Computed values

CrIr₂Rh (space group Ama2) | PBEsol | electronic density of states near the Fermi level (within about 0.4 eV): 0.910 states/eV per atom | spin polarization ratio near the Fermi energy: 9.95 % | maximum local spin moment: 0.347 μ_B
TaW₆ (space group I4/mmm), (100) slab, 7.9 Å thick layer | HSE03 | computed E_gap: 0.00 eV